DFT results

- FeTiF$_{6}$ in P$\bar{1}$, triclinic, constrained to the MnTiF$_{6}$ lattice: HSE06 (remark: doubtful) calculated band gap 1.57 eV
- GaHI in Immm, orthorhombic: GW (G0W0 from r2SCAN) calculated band gap 3.13 eV
- MoNiCu in I4mm, tetragonal: r²SCAN calculated band gap 0.00 eV
- Hg$_{5}$Se$_{2}$Te$_{3}$ in I$\bar{4}$m2, tetragonal, constrained to the Cd$_{5}$Se$_{2}$Te$_{3}$ lattice: HSE06 calculated band gap 0.00 eV
- Ba$_{3}$Ca$_{2}$Bi$_{2}$O$_{2}$ in P$\bar{4}$m2, tetragonal: r²SCAN formation energy from the elements -1.83 eV atom⁻¹
- K$_{2}$NaLiTeSe in I2$_{1}$2$_{1}$2$_{1}$, orthorhombic: HSE06 calculated band gap 3.10 eV
- 2H-tungsten diselenide in P6$_{3}$/mmc, hexagonal, -3% uniaxial deformation along [0001], cell otherwise fixed: LDA E$_{strain}$ 3.916 meV atom⁻¹, stress along the uniaxial loading direction (positive for tension) -2.260 GPa
- CuAl2-type Ta$_{2}$Ni, (001) biaxial strain, ε = +1.5%: PET-MAD-S 1.6 (machine-learned potential) (remark: without LO-TO splitting) highest phonon wavenumber at q = 0 (without LO–TO splitting) 325 cm^-1